Simulation summary

one Cd atom on free-standing pristine hexagonal bilayer SiO2, where it lands, in a periodic sheet of 84 atoms; HSE06+rVV10 on r2SCAN+rVV10 geometries; top filled electronic level, measured from the vacuum level on the side where the atom sits -5.84 eV; lowest unoccupied molecular orbital (LUMO) energy with respect to the vacuum on the atom's side of the sheet -2.30 eV
Ru single atom on free-standing 1L 1T-PtSe2 with one V_Pt, relaxed adsorption geometry, approach from above, periodic sheet of 47 atoms; HSE06+rVV10 on r2SCAN+rVV10 geometries; top filled electronic level, measured from the vacuum level on the side where the atom sits -4.95 eV; lowest unoccupied molecular orbital (LUMO) energy with respect to the vacuum on the atom's side of the sheet -4.48 eV
Cr adatom on pristine freestanding monolayer h-BN, as-landed position, N_sheet = 72 with PBC; HSE06+rVV10 on r2SCAN+rVV10 geometries; top filled electronic level, measured from the vacuum level on the side where the atom sits -4.09 eV; lowest unoccupied molecular orbital (LUMO) energy with respect to the vacuum on the atom's side of the sheet -1.68 eV
single K atom on freestanding pristine monolayer 1T-ZrS2, as-landed position, N_sheet = 48 with PBC; HSE06+rVV10 on r2SCAN+rVV10 geometries (remark: the spin state depends on the k-mesh); top filled electronic level, measured from the vacuum level on the side where the atom sits -4.20 eV; lowest unoccupied molecular orbital (LUMO) energy with respect to the vacuum on the atom's side of the sheet -3.96 eV